Computed values

reaction Ni(dmap)2* → Ni(dmap)* + dmap* on Ni/Si-terminated NiSi(111) precovered with 10.4 O per nm², 1.54 nm² cell, dmap: 1-dimethylamino-2-propoxide by rev-vdW-DF2 (remark: this method missed its lab check on clean surfaces' barriers; the surface itself rearranges; the layer rearranges into a lower form than its reference; an adsorbed state may be short-lived; the layer has a lower arrangement that the search missed; the barrier may be far too high, as the path may not begin at the reactant's lowest pose; counts from the reactant's rearranged layer; the top may be too high, as its layer is in a higher form than the reactant's; may include a further rebuilding of the surface; a lower path may have been missed) -> activation energy from the adsorbed reactant 1.62 eV